Simulation summary

We ran RPBE on rescaled r²SCAN geometries on the Ti_Ru–Ti_Ru defect pair in hexagonal Ru (P6₃/mmc) (96-site supercell, 5.06 Å apart, on lattice sites 5.06 Å apart, sharing 1 host neighbour) (remark: the same calculation in r2SCAN missed its lab check on indium's pairs in Cu and Ag) and found that its Eb (positive if bound) is -0.008 eV.
We ran r²SCAN+rVV10 on an isolated Ru adatom on clean m-ZrO₂(-111) (unreacted with the surface) (remark: this method missed its lab check; rests on an intact structure that is metastable against reacting with the surface) and found that its energy gain on adsorption of an isolated atom, E(slab) + E(free atom) − E(adatom/slab) is 2.65 eV.
We ran r2SCAN meta-GGA on an In atom (neighbours O at 2.06, 2.09, 2.22, 2.23, 2.26 and 2.26 Å; nearest metal Ga at 3.02 Å; 2.8 Å from the defect) at interstitial H (charge +1; as a hydroxyl; nearest metals Ga at 2.5 Å, Zn at 2.7 Å, Zn at 2.7 Å, In at 2.8 Å and Zn at 2.8 Å) in non-crystalline InGaZnO₄ formed by cooling at 3 kelvin per picosecond (remark: not checked against measurements; a learned potential made the glass; without the cell's charged background, about 0.2 eV higher per unit of positive charge; with the core hole its sign may differ) and found that its initial-state In 1s core-level shift (CLS) from the mean In binding energy in the defect-free film is 0.01 eV and its initial-state In 1s core-level binding energy shift relative to the same atom in the defect-free structure is 0.42 eV.
When the (N_Ge + Si_Ge) complex in Ge (at the measured lattice, charge -1, atom: Ge with 1 N at 1.97 Å and 3 Ge at 2.45 to 2.54 Å, 2.0 Å from the defect) is calculated with HSE06 ΔSCF on r²SCAN geometries (remark: such values missed their lab check; one k-point can split like atoms by about 0.3 eV), the Ge 2p binding energy shift with respect to the pristine bulk is 0.39 eV.